crystal & case & method & remark & result \\
\hline
interstitial O at the asymmetric 86° grain boundary (8 -9 1 5)/(4 -3 -1 -15) in hcp Ru & site ranked 120 of 143 from the most stable by a learned potential, 0.97 solute atoms per nm² & r2SCAN + Landauer transport & this method missed its lab check on pure metals' clean boundaries; the solute changed the boundary's structure & RA_doped − RA_clean 0.040 fΩ m²; Sharvin-corrected specific resistance 0.854 fΩ m²; mean electron reflectivity seen from the (8 -9 1 5) grain 55.5 %; mean electron reflectivity seen from the (4 -3 -1 -15) grain 61.2 %; area-normalized Landauer conductance 0.6831 ×10¹⁵ S/m² \\
S at the Σ9 (114)[1-10] symmetric tilt grain boundary in fcc Cu & substituting for Cu, 0.92 solute atoms per nm² & LAK + Landauer transport & the same calculation in r2SCAN missed its lab check on pure metals' clean boundaries; a lower structure may exist; may not be converged & RA_doped − RA_clean 0.117 fΩ m²; Sharvin-corrected specific resistance 0.239 fΩ m²; mean electron reflectance 21.3 %; area-normalized Landauer conductance 0.8890 ×10¹⁵ S/m² \\